DFT results

According to r2SCAN meta-GGA, an In atom (neighbours O at 2.03, 2.11, 2.21, 2.24 and 2.27 Å; nearest metal Ga at 2.91 Å; 4.86 Å from the defect) at an O vacancy (charge +1; the missing O was bonded to 1 In, 1 Ga and 1 Zn; nearest metals In at 2.3 Å, Zn at 2.3 Å, Ga at 2.6 Å, Zn at 3.2 Å and Zn at 3.4 Å) in a-InGaZnO4 at a low density of 5.53 g/cm³ (remark: not checked against measurements; a learned potential made the glass; it may ionize in a larger cell; this method's Ga and In couplings were 30 to 70% too small in two measured radicals; the isotropic part lacks core polarization) has an isotropic ¹¹⁵In hyperfine coupling of 97.0 MHz, a principal ¹¹⁵In hyperfine value (smallest in size) of 95.0 MHz, a principal ¹¹⁵In hyperfine value (middle in size) of 96.0 MHz and a principal ¹¹⁵In hyperfine value (largest in size) of 101 MHz.